First-principles data

| crystal | space group | system | method | remark | result |
|---|---|---|---|---|---|
| Cl-capped Si(111) with Cl bonded 1:1 to the top-layer Si atoms | - | C atom (in C4H10AlO; bonded to 3 H and Al) of reacted AlMe2(OiPr) (split into C4H10AlClO (with Cl from the slab, with no bond to the surface) and CH3 (on Si)), surface coverage 0.87 nm⁻² | PBEsol ΔSCF on r²SCAN+rVV10 geometries | not checked against measurements; other products may be lower | chemical shift of the carbon 1s binding energy relative to carbon bound to 3 H and Al in dimethylaluminium isopropoxide vapour -0.70 eV |
| reaction cyclo[CH2CH2CH2CHCH2CH2CHCH]* → cod* + H* on Al/Cu-terminated θ-CuAl2(101) | - | cod: 1,5-cyclooctadiene | harmonic transition-state theory on RPBE//rev-vdW-DF2 | the barrier may be too low, as DFT didn't follow the whole path | lg(k_fwd/s⁻¹) at 200 °C 0.4; lg(k_fwd/s⁻¹) at 300 °C 2.6; lg(k_fwd/s⁻¹) at 400 °C 4.2; log10 kb (s⁻¹ per site, unit coverages) at 300 °C 5.4 |
| dissociation of adsorbed cyclo[CH(SiI2)CHCHCHCH] into adsorbed cyclo[CH(SiI)CHCHCHCH] and adsorbed I on the Ni/Si-terminated NiSi(010) slab (axis convention b < a < c) | - | - | harmonic transition-state theory on rev-vdW-DF2 | this method missed its lab check on barriers | log10 kb (s⁻¹ per site, unit coverages) at 300 °C 9.0 |
| orthorhombic NiAl3 | Pnma | Fe3C-type structure (c < a < b), (010)[001] shear, other stress components relaxed | r²SCAN | - | ΔV/V0 at shear strain γ = 1.4% 0.0 %; ΔV/V0 at shear strain γ = 3.5% 0.0 %; ΔV/V0 at shear strain γ = 7% 0.2 %; ΔV/V0 at shear strain γ = 10.5% 0.6 %; ΔV/V0 at shear strain γ = 14% 1.1 %; ΔV/V0 at shear strain γ = 15.8% 1.4 % |
| H2* → 2 H* on the (110) facet of CoAl, Al/Co-terminated and precovered with 3.3 N(CH3)2 per nm² | - | slab cell with a surface area of 0.91 nm² | r²SCAN+rVV10//rev-vdW-DF2 | not checked against measurements; the slab's lower magnetic state isn't used | ΔEr (each adsorbed species calculated separately) -1.71 eV |
| cubic NiSi2 | Fm-3m | Na diffusing by the vacancy mechanism, substitutional on the Si site, paired with V_Si | PBEsol on r²SCAN geometries | not checked against measurements; activation energies built on it missed their lab check | activation energy for migration in three dimensions 1.39 eV; energy of the highest solute–vacancy exchange transition state above the lowest-energy solute–vacancy pair 1.39 eV |
| the reaction Ru(CO)4* → Ru(CO)3* + CO* on Ru/Si-terminated CsCl-type RuSi(110) precovered with 4.1 CO per nm² | - | 0.97 nm² cell | optB88-vdW//rev-vdW-DF2 | the same calculation in rev-vdW-DF2 missed its lab check on clean surfaces' barriers; it may split as it lands; the barrier may be too high, as the path starts above the reactants' lowest state; the saddle has no imaginary mode on a rigid slab | activation energy from the adsorbed reactant 0.28 eV |
| orthorhombic ordered Mg0.5Zn0.5O | Pmc21 | Ca dopant on a Mg site, alloy with an ordered atomic arrangement | HSE | - | shortest Ca–O bond length, q = 0 2.17 Å; off-center displacement of Ca (charge state 0) 0.04 Å |
| surface obtained by adding 5.1 S atoms per nm² to bare Mo(100) | - | recoil ejection of Mo from the surface, surface-normal outward recoil, Er = 7.681 eV, Mo with 9 Mo-Mo / 2 Mo-S bonds to the surface, 1.06 Å below the topmost atom, lateral cell 0.79 nm², 0 K, one trajectory | r²SCAN molecular dynamics | - | restoring force on Mo at 149.39 fs 0.90 eV/Å; restoring force on Mo at 196.1 fs 0.31 eV/Å; restoring force on Mo at 251.31 fs 0.14 eV/Å |
| wurtzite AlN | P63mc | Ge-Ti pair (Ge(Al)–Ti(Al)), charge -1, spin 1/2, about Cs symmetry, nucleus: Al with 4 N at 1.83 to 1.91 Å, 3.29 Å from the atom with the most spin, mean of 2 alike | HSE | - | ²⁷Al quadrupolar coupling constant -5.75 MHz; electric field gradient asymmetry parameter 0.35; Voronoi atomic spin population ρ 0.003 electrons; s-orbital spin population in the atom's PAW sphere 0.001 electrons; integrated p spin density inside the atomic PAW sphere 0.001 electrons |
| Si3N4 on the polar faces of Al0.25Ga0.75N | - | N atom (bonded to 1 N at 1.52 Å, 2 Si at 1.90 to 1.92 Å and 1 Ga at 2.13 Å; 0.0 Å from the defect's centre; 1.4 Å into the amorphous Si3N4 from the interface at the metal face (0001) of Al0.25Ga0.75N) at an N dangling bond (backed by two Si and one Ga) (charge +1; 1.4 Å into the amorphous Si3N4 from the interface at the metal face (0001) of Al0.25Ga0.75N) in a stack | HSE06 ΔSCF | atoms' shifts narrowly missed their lab check; one small model of the interface | N 1s binding energy shift with respect to the same atom without the defect 1.95 eV |
| the first intermediate in the aqueous cleavage of the Si-O bond of Si(OH)3-OSn(OH)3 (a cluster model of a silicate of Sn) by water | - | 3 further explicit waters, in pure water, associative path; at this point: adduct | ωB97M-V/SMD//B3LYP-D4 | - | bond order (Wiberg) of the Si–O linkage to the departing fragment 0.54; IAO charge on the central Si atom 1.89 e; leaving-oxygen IAO charge -0.86 e |
| 4H-SiC | P63mc | Si-O pair (Si(C)–O(i)), 4H polytype, charge +1, spin 1/2, on the quasi-cubic site of C, about C1 symmetry, nucleus: C with 4 Si at 1.89 to 1.91 Å, 2.88 Å from the atom with the most spin | HSE | this charge is never the stable one | ¹³C hyperfine A-tensor eigenvalue closest to zero 71.8 MHz; intermediate-magnitude principal value of the ¹³C hyperfine tensor 72.5 MHz; ¹³C hyperfine tensor eigenvalue with the largest absolute value 114 MHz; core spin-polarisation contribution to the ¹³C Fermi contact term -14.3 MHz |
| interstitial N inside the layer in free-standing monolayer InSe | - | - | rev-vdW-DF2 | not checked against measurements | binding energy of the free neutral atom to the sheet (positive if bound) 2.47 eV |
| reaction SiH3CH3* → CH3* + SiH3* on Ni-terminated δ-Ni2Si(100) (axes b < a < c) precovered with 13.4 Si per nm² | - | slab cell with a surface area of 1.05 nm² | rev-vdW-DF2 | this method missed its lab check on clean surfaces' barriers; the surface itself rearranges | activation energy from the adsorbed reactant 1.50 eV; reverse activation barrier from the separately adsorbed products 2.80 eV; ETS − E(gas-phase reactant) 1.11 eV |
| tetragonal ordered Mg0.5Zn0.5Se | P-4m2 | Ru dopant on a Zn site, alloy with an ordered atomic arrangement | DD-RSH-CAM | - | 300 K emission peak width (FWHM) for capture of a CBM electron by the +1 charge state 0.31 eV |
| Ir(111)-(2×2) with 0.25 ML of O in fcc sites | - | C atom (bonded to H, 2 C and Ir; C-C 1.43 to 1.51 Å, C-Ir 2.18 Å; one of 4 alike) of intact adsorbed (1,3-cyclohexadiene)(methylcyclopentadienyl)iridium, surface coverage 0.98 nm⁻² | RPBE ΔSCF on r²SCAN+rVV10 geometries | its lab check passed, but had no case like this; partly dissociated, with a bond stretched by over 18%; a bond of the surface opens | binding energy of the C 1s photoemission line (zero at the Fermi level, calibrated using one measured line) 284.14 eV |
| Q³ α-cristobalite SiO2(101) surface (4.9 SiOH nm⁻²) | - | band of the Si-O stretch of O bonded to Hf and Si (mixed with the Hf-O stretch of O bonded to Hf and Si; one mode per cell) at the reacting site after the step O-HfI3* + H2S → O-HfI2(SH)* + HI (earlier: HfI4 binds at O-H and loses I as HI), 1.6 nm² per periodic cell | rev-vdW-DF2 | not checked against measurements; the product may have lower forms | IIR per cell (E ⊥ surface) 130 km/mol |
| 2H-stacked MoSe2 (P63/mmc) in which hafnium substitutes for 4.17% of the molybdenum atoms (impurity density 6.7×10²⁰ cm⁻³) | - | bulk layered host at its undoped r2SCAN+rVV10 lattice constants, regularly spaced neutral dopants, without spin-orbit effects | LAK on r²SCAN+rVV10 geometries | not checked against measurements; its carriers are neither clearly free nor bound | shift of the valence band maximum on doping, referenced to the host atomic cores 0.116 eV; valence-band-edge spectral weight after doping 86 %; Hf character of the VBM 2.9 %; shift of the conduction band minimum on doping, referenced to the host atomic cores 0.044 eV; unfolded spectral weight of the conduction band minimum 95 %; percentage contribution of hafnium to the conduction band minimum (CBM) 0.2 % |
| gas-phase abstraction Cu(P(CH3)3)Cp + CH3 → Cu(P(CH2)(CH3)2)Cp + CH4 | - | - | transition-state theory with Eckart tunneling on PW6B95-D3(BJ)//ωB97X-D3(BJ) | not checked against measurements | log₁₀ of the rate coefficient in cm³ molecule⁻¹ s⁻¹ at 100 °C in the high-pressure limit -18.0; log₁₀ of the rate coefficient in cm³ molecule⁻¹ s⁻¹ at 200 °C in the high-pressure limit -17.2; log₁₀ of the rate coefficient in cm³ molecule⁻¹ s⁻¹ at 300 °C in the high-pressure limit -16.5; log₁₀ of the rate coefficient in cm³ molecule⁻¹ s⁻¹ at 400 °C in the high-pressure limit -16.0 |
| clean anatase TiO2 (001) slab | - | etch step *TiF2 + HF(g) → *TiF2-F + H (on 1 F) (HF splitting its H-F bond; once the site has reacted with 2 HF), 1.28 nm² slab cell | rev-vdW-DF2//r²SCAN+rVV10 | not checked against measurements; the surface is metastable, as it has a lower form | reactant adsorption energy before reaction (negative means binding) -0.67 eV |
| fluorinated m-HfO2(-111) at a coverage of 18.3 F atoms nm⁻² | - | Si atom (bonded to 2 H and 2 N) of intact adsorbed SiH2(NHtBu)2, surface coverage 0.76 nm⁻² | r²SCAN ΔSCF on r²SCAN+rVV10 geometries | its lab check passed, but had no case like this; the surface is metastable, as it has a lower form; a bond of the surface opens | BE(Si 2p3/2) relative to E_vac of the surface prior to adsorption (single-line experimental calibration) 106.87 eV |
| metal-insulator-metal stack (amorphous Ta2O5, TiN(001) electrodes, O excess of 5.2 atoms/nm²) | - | Ti atom (bonded to 6 N at 1.77 to 2.42 Å; bonded to the added N; 0.3 Å outside the electrode's outer plane) at N on O's site (2.0 Å into the amorphous Ta2O5 from the electrode's outer plane) in a stack | r²SCAN ΔSCF | atoms' shifts narrowly missed their lab check; one small model of the interface | Ti 2p3/2 CEBE (zero at EF, scale calibrated to one measured line) 455.53 eV; Ti 2p binding energy shift with respect to the average peak position within the electrode without the defect 0.48 eV |
| O interstitial near the amorphous Al2O3/amorphous InGaZn4O7 interface | - | 4.3 Å into the amorphous InGaZn4O7 from interface 1, bonded to 1 Ga + 1 In + 2 Zn at charge 0, bonded to 2 Al + 1 In + 1 Zn at charge -2, Fermi level at the VBM of amorphous InGaZn4O7, against O2 molecules | HISS | one site in one model; its depth differs with its charge; not checked against measurements | defect formation energy E_f for q = -1 3.88 eV |
| GaF3(01-12) with one added GaF3 unit | - | reaction Ga* + 3 F* + PMe3(g) → GaF3(PMe3)(g) at the added Ga atom (originally bonded to 6 F), 2.01 nm² slab cell | r²SCAN+rVV10 | not checked against measurements | overall reaction energy per removed atom 1.15 eV |
| tetragonal Ru2Al3 | I4/mmm | Ru vacancy migration, matrix self-diffusion | RPBE on r²SCAN geometries | not checked against measurements; activation energies built on it missed their lab check | barrier to migration parallel to the (001) plane 2.86 eV; upper-bound activation energy for migration in three dimensions 6.18 eV |
| Al(C2H5)3F* dissociation to Al(C2H5)3* + F* on the (110) face of Al-terminated D0₂₃ (ZrAl3-type) ZrAl3 | - | - | RPBE//rev-vdW-DF2 | further bonds break past the saddle | activation energy from the adsorbed reactant 0.90 eV |
| elementary step H2* → 2H* on Ru(0001) in the presence of 9.8 NH* per nm² | - | slab cell with a surface area of 1.02 nm² | rev-vdW-DF2 | not checked against measurements | ΔEr (each adsorbed species calculated separately) -0.25 eV |
| slab model of the orthorhombic Pca21 ZrO2 (011) surface (free-standing, 8 cation layers) | - | polar along c, each face carrying 3 H2O per 38 Å² cell, with 1 H⁺ fewer on the positive face and 1 more on the negative face | r²SCAN+rVV10 | not checked against measurements; some molecules are loosely bound and turn easily; sensitive to the arrangement of H; the k-mesh can miss a band edge | Eea (positively polarised face) 1.58 eV |
| P substituting for Ru at the Σ3 (112)[1-10] symmetric tilt grain boundary in CsCl-type RuAl | - | one solute atom per 0.87 nm² | RPBE | not checked against measurements | minimum segregation energy over all sites, relative to a substitutional site in bulk RuAl (negative if bound) -0.90 eV |
| reaction TiCpCl3* → TiCl3* + (Cp)* on Si/Ti-terminated C54-TiSi2(131) (axes a < b < c) | - | - | RPBE//rev-vdW-DF2 | it probably has a faster way to split; DFT didn't follow the whole path | activation energy from the adsorbed reactant 1.23 eV; ETS − E(gas-phase reactant) 0.29 eV |
| (0001) face of beta-Si3N4 carrying 6.0 OH and 6.0 NH groups per square nanometer | - | etch step (*N)Si(OH)3 + H2O(g) + H2O(g) → *NH + H2O(g) + Si(OH)4(g) (H2O breaking the last Si-N back bond, with a second H2O as the proton's relay; once the site has reacted with 2 H2O), A_cell = 1.50 nm² | r²SCAN+rVV10 | this method missed its lab check on barriers; a higher saddle may lie on the way; the reference surface relaxed to a lower form; the surface is metastable, as it has a lower form | E(TS) − E(adsorbed reactants) 1.84 eV; E(TS) − E(separated reactants) 0.61 eV; transition-state energy relative to the adsorbed products 2.24 eV |